First-principles data

Y2MgIr4Si3 (P-4m2, No. 115) by r²SCAN => Fermi-level density of states g(EF) in the presence of SOC 0.56 per eV per atom, spin-orbit-corrected cohesive energy E_coh 5.95 eV/atom
Ba2Sn4Bi5 (C2/m, No. 12) by r2SCAN+rVV10 => Fermi-level density of states g(EF) in the presence of SOC 0.52 per eV per atom
NbPd6Au5 (Cmmm) by r²SCAN => Fermi-level density of states g(EF) in the presence of SOC 0.32 per eV per atom
BiPdPtO6 (P-31c) by r²SCAN => Fermi-level density of states g(EF) in the presence of SOC 0.27 per eV per atom
Pt2AgAu (P4mm) by r²SCAN => Fermi-level density of states g(EF) in the presence of SOC 0.61 per eV per atom
Ca2Au2Zn (Immm) by r²SCAN => Fermi-level density of states g(EF) in the presence of SOC 0.40 per eV per atom
ScTe3 (P2_1/m, No. 11) by r2SCAN+rVV10 => Fermi-level density of states g(EF) in the presence of SOC 0.30 per eV per atom
ThHg3 (P6_3/mmc, No. 194) by r²SCAN => Fermi-level density of states g(EF) in the presence of SOC 0.54 per eV per atom
Sr2Pt3Zn4 (Cmce, No. 64) by r²SCAN => Fermi-level density of states g(EF) in the presence of SOC 0.34 per eV per atom
Pd5Pt2Cu (I4/mmm) by r²SCAN => Fermi-level density of states g(EF) in the presence of SOC 1.47 per eV per atom
RuRhInSn (Pmmm) by r²SCAN => Fermi-level density of states g(EF) in the presence of SOC 0.40 per eV per atom
Hf4GaSnN2 (P-6m2) by r²SCAN => Fermi-level density of states g(EF) in the presence of SOC 0.36 per eV per atom